DFT results

harmonic transition-state theory on optB88-vdW//rev-vdW-DF2 run on dissociation of Si3H8* into SiH3SiH2SiH2* and H* on the Si-terminated (112) surface of tetragonal WSi2 precovered with 14.5 Si/nm², 1.24 nm² cell (remark: the same calculation in rev-vdW-DF2 missed its lab check on clean surfaces' barriers; the surface itself rearranges; an adsorbed state may be short-lived; the barrier may be far too high, as the path may not begin at the reactant's lowest pose; the search may have missed a lower arrangement of the layer) finished: log10 of the site-normalized backward rate constant in s⁻¹ at unit coverages, 300 °C = -4.4
LAK on r2SCAN geometries run on low-density non-crystalline InGaZnO4 (mass density 5.53 g/cm³), O atom (bonded to 3 In and 1 Zn; 2.89 Å from the defect) at an O vacancy with one H 2.7 Å away (charge -1; as H on metal; the missing O was bonded to 1 Ga and 2 Zn; the metals nearest to the vacant site are Ga at 1.4 Å, Zn at 1.8 Å, Ga at 2.9 Å, Zn at 3.4 Å and Ga at 3.7 Å) (remark: such values missed their lab check; a learned potential made the glass; metals trap two of the electrons, and in HSE06 such forms are almost never as stable as charge +1) finished: ¹⁷O quadrupole coupling constant (C_Q) = -2.29 MHz
r2SCAN+rVV10 run on β-Si3N4(0001) with 6.0 NH2 and 6.0 NH per nm², band of the Si-N stretch of NH2 bonded to Hf and Si (the lower in wavenumber of 2 such; one mode per cell) at the reacting site after the step N-H* + N-Hf(NH2)3* → (N)2Hf(NH2)2* + NH3 (earlier: HfCl4 binds at N-H and loses Cl as HCl, then NH3 replaces the grafted group's Cl with NH2, releasing HCl (three times)), 1.5 nm² cell (remark: such values missed their lab check in r2SCAN+rVV10; the product may have lower forms) finished: harmonic vibrational frequency = 761 1/cm
HSE06-D3(BJ) run on Q³ α-cristobalite SiO2(101) surface (4.9 SiOH nm⁻²), band of the O-H stretch of hydrogen-bonded OH bonded to Si (one mode per cell) at the reacting site after the step O-HfBr3* + NH3 → O-HfBr2(NH2)* + HBr (earlier: HfBr4 binds at O-H and loses Br as HBr), 1.6 nm² cell (remark: the product may have lower forms) finished: average length of the stretching bonds = 0.986 Å
r2SCAN meta-GGA run on Mg substituting for Ti at the (131) twin boundary in C54 TiSi2, substituting on the most compressed Ti site, one solute atom per 0.73 nm², with a the shortest axis and c the longest (remark: not checked against measurements) finished: impurity segregation energy with respect to a substitutional lattice site in bulk TiSi2 (negative if bound) = 0.16 eV
DFT (PBEsol) run on rock-salt-structured MgO with 4 B-for-Mg substitutions and 2 Mg vacancies among 16 formula units, lowest arrangement found, stress-free, space group Cm, pseudocubic axes a ≤ b ≤ c, single domain at 0 K and fixed strain (remark: not checked against measurements; the rock-salt cell is partly reconstructed; r2SCAN+rVV10 misses the rise in permittivity seen in real (Be,Mg)O films) finished: c-axis large-signal dielectric constant κ for a ±1 MV/cm field swing = 8.05, field-induced polarization at 1 MV/cm along the c axis = 0.62 μC/cm2, energy stored per unit volume in a 1 MV/cm field parallel to c = 0.31 J/cm³
HSE06 hybrid DFT run on baddeleyite-type hafnium(IV) oxide, Al atom occupying a Hf lattice site complexed with the Cu interstitial, charge -1, spin 1/2, about C1 symmetry, nucleus: O with 1 Al at 1.89 Å, 1 Cu at 1.95 Å and 2 Hf at 2.12 to 2.16 Å, 1.95 Å from the atom with the most spin (remark: this charge is never the stable one) finished: isotropic hyperfine parameter a for ¹⁷O = -23.3 MHz, ¹⁷O dipolar hyperfine coupling T (A∥ = a_iso + 2T) = -10.4 MHz, Voronoi spin population of the atom = 0.063 electrons, s contribution to the site's PAW-sphere spin magnetisation = 0.003 electrons, net p-electron spin within the atom's projector augmented-wave sphere = 0.047 electrons
RPBE//rev-vdW-DF2 run on CH3CH2OH* → CH3CH2O* + H* on Ru(0001) with 1.9 chd per nm², 1.59 nm² cell, chd: 1,3-cyclohexadiene (remark: the clean surface's cell may differ in width) finished: ETS(covered) − ETS(clean), both relative to the gas phase = 0.10 eV
r2SCAN on r2SCAN+rVV10 geometries run on AlN(0001), with three F for every four top Al atoms, Cl atom (bonded to Mo; one of 2 alike) of intact adsorbed MoO2Cl2, coverage 1.00 per nm² (remark: the slab has an unscreened polarization field; a bond of the surface opens) finished: ground-state Bader charge of Cl = -0.30 e, highest minus lowest initial-state Cl 2p3/2 core-level shift (CLS) among like atoms = 0.29 eV
HISS run on interstitial H near the interface of nitrided SiO2 on Si(110), 0.5 Å into the amorphous SiO2 from interface 1, bonded to 1 N at charge +1, bonded to 1 Si at charge -1 (remark: one site in one model; a metastable level in HSE06; the H stays a proton, with its electrons on the stack's own atoms; the same calculation in HSE06 missed its lab check) finished: 0/-1 trap level above the silicon valence band edge = 1.28 eV
HSE06 ΔSCF on r2SCAN+rVV10 geometries run on OH-terminated m-ZrO2(-111) (4.5 bridging OH nm⁻²), surface Zr atom (bonded to 6 O, and to O of the adsorbate; 1.7 Å below the adsorbate-free surface's top heavy atom) beside intact adsorbed BuOH, coverage 0.75 per nm² (remark: its lab check passed, but had no case like this; a bond of the surface opens; less sure for a transition metal in a compound) finished: Zr 3d5/2 chemical shift referenced to the substrate's own Zr 3d5/2 line = 0.06 eV
HSE06 on r2SCAN geometries run on amorphous Ga-Zn oxide (Ga:Zn = 1:2), Zn atom (neighbours O at 1.90, 1.99 and 2.00 Å; H at 1.68 Å; nearest metal Zn at 2.56 Å; 1.68 Å from the defect) at interstitial H (charge -1; as H on metal; nearest metals Zn at 1.7 Å, Zn at 1.7 Å, Zn at 2.6 Å, Ga at 2.7 Å and Zn at 2.7 Å) (remark: such values missed their lab check; a learned potential made the glass; usually not the lowest form at this charge; the sign means little, as η is near 1) finished: C_Q(⁶⁷Zn) = 18.9 MHz, η (EFG) = 0.93
r2SCAN meta-GGA run on amorphous 1:3:6 indium-gallium-zinc oxide, Zn atom (bonded to 4 O; 3.26 Å from the defect) at interstitial H (charge -1; as H on metal; nearest metals Zn at 1.7 Å, Zn at 1.7 Å, Zn at 3.1 Å, Zn at 3.1 Å and Zn at 3.3 Å) (remark: such values missed their lab check; a learned potential made the glass; usually not the lowest form at this charge) finished: C_Q(⁶⁷Zn) = 16.7 MHz, η (EFG) = 0.43
DD-r2SCAN run on indium monophosphide (InP), Mg atom occupying an In lattice site complexed with the H interstitial, in its lowest form at each charge finished: relaxation volume ΔV_rel of the 0 charge state = 8.5 Å^3, biaxial strain coefficient of the formation energy, (001) plane, tensile strain positive, charge state q = 0 = -34 meV/%, lowest slope of formation energy vs. tensile strain among defect orientations, uniaxial stress along [110], charge 0 = -19 meV/%, rate of change of the formation energy with uniaxial-stress tensile strain along [110], q = 0, highest value over orientations = -15 meV/%
HSE06 hybrid DFT run on tetragonal SrTiO3 (space group I4/mcm), Tc on Ti's site, charge +2, spin 1/2, about C1 symmetry, nucleus: O with 1 Tc at 1.88 Å, 1 Ti at 2.10 Å and 2 Sr at 2.75 to 2.76 Å, 1.88 Å from the atom with the most spin (remark: some of the distortion may be the host's own) finished: smallest-magnitude principal value of the ¹⁷O hyperfine tensor = 9.45 MHz, ¹⁷O principal hyperfine coupling constant (middle by magnitude) = 10.8 MHz, oxygen-17 hyperfine interaction tensor eigenvalue farthest from zero = -37.8 MHz, core-polarization contribution to the ¹⁷O isotropic hyperfine coupling constant = 12.2 MHz
HISS run on near-interface Si dangling bond (back bonds to two Si, one O) with Cl added, HfO2/SiO2 on Si(001), 0.5 Å into the Si from interface 4, the lower (001) face of Si against SiO2 (remark: one site in one model; shallow levels aren't counted; a lower structure may be missing) finished: single stable charge state over the full range of EF in the Si gap = 0.00 e